{"formula": "C8H6N2O2S4", "sg": "P-1, triclinic", "case": "external pressure of 1.5 GPa", "xc": "optB86b-vdW", "electron band mass [m₀]": 0.82}
{"formula": "In2ScYN4", "sg": "R3m, rhombohedral", "case": "+3% biaxial strain in (0001), no Poisson relaxation", "xc": "PBEsol", "electron band mass [m₀]": 0.19}
{"formula": "Cd3S2Se", "sg": "R3m, rhombohedral", "xc": "PBEsol", "computed electronic band gap [eV]": 0.7}
{"formula": "HgAg2GeO4", "sg": "Ama2, orthorhombic", "xc": "LDA", "remark": "doubtful: it includes the strain energy of another functional's geometry", "formation energy per atom [eV/atom]": -0.8}
{"formula": "C4H4As8", "sg": "P21/c, monoclinic", "case": "external pressure of 2 GPa", "xc": "r2SCAN+D3(BJ)", "a-axis lattice constant [Å]": 8.735, "unit cell dimension b [Å]": 5.973, "lattice constant c [Å]": 11.82, "ρ [g/cc]": 4.265, "mean nearest-neighbour (NN) spacing [Å]": 1.626, "minimum distance from As to its nearest neighbors [Å]": 1.926}
{"formula": "BiCaCsBr6", "sg": "P-31c, trigonal", "xc": "DD-RSH-CAM", "computed Eg^dir [eV]": 6.006}
{"formula": "Co3Cu", "sg": "P-6m2", "case": "-0.8% biaxial strain in the (0001) plane", "xc": "PBEsol", "density of states within about 0.2 eV of the Fermi energy [states/eV per atom]": 0.984, "average electron speed at the Fermi level [10⁵ m/s]": 2.778, "electron spin polarization in an energy window around EF [%]": -65.61, "largest on-site spin moment [μB]": 1.556, "E_strained − E_unstrained [meV/atom]": 2.091, "half-trace of the in-plane stress tensor (compression negative) [GPa]": -3.914}
{"formula": "double perovskite MoZnBa2O6", "xc": "PET-OMat-S (machine-learned potential)", "atomic volume [Å^3/atom]": 14}
{"formula": "Ir3MoTi4", "sg": "I4/mmm, tetragonal", "xc": "PBEsol", "ρ [g/cc]": 12.25, "mean nearest-neighbour (NN) spacing [Å]": 2.661, "a-axis lattice constant [Å]": 4.376, "lattice constant c [Å]": 12.24, "⟨dNN⟩ (Ti site, 8-fold coordination) [Å]": 2.669}
{"formula": "Ir7Ni", "sg": "I4/mmm, tetragonal", "xc": "GFN1-xTB (tight binding)", "remark": "without LO-TO splitting", "top zone-centre optical mode [cm-1]": 133}
{"formula": "C16H10HgN4O2", "sg": "P-1, triclinic", "xc": "M06-SX", "computed Eg^dir [eV]": 3.081}
{"formula": "Ga5FeU", "sg": "P4/mmm, tetragonal", "xc": "LDA", "net magnetization [μ_B/atom]": 0.0}